First-principles data

We ran LDA on Bi incorporated on the Ge sublattice in thortveitite-type Sc₂Ge₂O₇ (C2/m, #12) (1 of 6 replaced) (remark: doubtful: it includes the strain energy of another functional's geometry) and found that its substitution energy is 4.9 eV. We ran LDA on Al substituting for Zn in B2 YbZn (Pm-3m) (1 in 16) (remark: doubtful) and found that its density of states within about 0.4 eV of the Fermi energy is 0.528 states/eV per atom. When a neutral In vacancy (12-fold site) in SmCoIn5 (P4/mmm) (28-atom cell) is calculated with PBEsol (remark: not the ground state), the average outward relaxation of the first-neighbor shell around the defect is -0.035 Å and the maximum host-atom displacement Δr_max is 0.051 Å. When triclinic Ga₁₄Se₇Bi₂Te₁₂ (P1, #1) (long dopant–dopant distance) is calculated with r2SCAN+rVV10, the calculated largest spacing between adjacent energy levels near the Fermi level is 1.083 eV and the calculated energy separation between the highest filled and lowest empty states is 0.000 eV. When the (100) surface of HfPd2Cu (I4/mmm) (5.9 Å film) is calculated with HISS+SOC, the calculated Eg is 0.0 eV. We ran PBEsol on a (001) slab of tetragonal rhodium molybdenum oxide Rh₂MoO₆ (P4₂/mnm, #136) (t_film = 18.0 Å) and found that its electron work function is 4.4 eV. We ran r2SCAN on rhombohedral Cd₂CaTeO₆ (R3, #146) and found that its enthalpy of formation is -1.8 eV/atom. When a (010) slab of orthorhombic magnesium zinc oxide MgZnO₂ (Pmc2₁, #26) (t_film = 16.8 Å) is calculated with SCAN (remark: doubtful: it includes the strain energy of another functional's geometry), the surface formation energy is 1.5 J/m2.